Simulation summary

Crystal; Symmetry; System; Functional; Remark; Result
tetragonal Ti3O4; I4/mmm, no. 139; substitutional F impurity at the O site (F_{O}) (4-fold site), site fraction 1/20; SevenNet-0 (machine-learned potential); -; substitution energy E_sub 0.53 eV
monoclinic In2PSb; Cm, no. 8; (010) surface, 6.6 Å thick layer; DFT (LDA); doubtful: it includes the strain energy of another functional's geometry; E_surf 0.65 J/m2
orthorhombic LiCaSb; Pnma, no. 62; (001) surface, 12.3 Å thick layer; HSE12; -; theoretical band gap 1.43 eV
orthorhombic Ga5AlN6; C222, no. 21; neutral native N interstitial (N_{i}), simulation box of 24 atoms; DFT-PBEsol; -; "M_tot per cell 1 μB; maximum local spin moment 0.348 μB"
tetragonal Cd2HgSSe2; I-4m2, no. 119; (100) surface, 6.4 Å thick layer; DFT-HSE06; -; "mean distance to the closest neighbouring atom 2.562 Å; height difference between the highest and lowest nuclei in the film 4.708 Å; shortest interatomic distance 2.485 Å"
cubic lutetium trifluoride; Pm-3m, no. 221; neutral native F interstitial (F_{i}), simulation box of 32 atoms; DFT-r2SCAN; -; maximum displacement of a host atom from its unrelaxed position 0.930 Å
orthorhombic Hf3AlN; Cmcm, no. 63; substitutional Cd impurity at the Hf site (Cd_{Hf}) (14-fold site), site fraction 1/18; DFT-PBEsol; -; average DOS within approximately ±0.4 eV of the Fermi level 0.516 states/eV per atom
orthorhombic AgSnCrSe3; Cmcm, no. 63; (110) surface, 10.8 Å thick layer; DFT-PBEsol; -; E_surf 0.48 J/m2
orthorhombic Cu2ZnGeS2Se2; Fmm2, no. 42; neutral Ge vacancy defect (Vac_{Ge}), 32-atom host supercell, chemical potentials taken from the elemental phases; DFT-HSE06; doubtful: it includes the strain energy of another functional's geometry; ΔE_f 4.55 eV
rhombohedral MgSc4AgZn2; R-3m, no. 166; (11-20) surface, 7.2 Å thick layer; HSEsol; doubtful: it includes the strain energy of another functional's geometry; E_surf 1.42 J/m2
tetragonal ZrTiN2; I41/amd, no. 141; -; DFT-r2SCAN; -; average DOS within approximately ±0.2 eV of the Fermi level 0.402 states/eV per atom
Ag2HgGeTe4; I-42m; (100) surface, 9.5 Å film; HSE12s; -; ionization energy 5.70 eV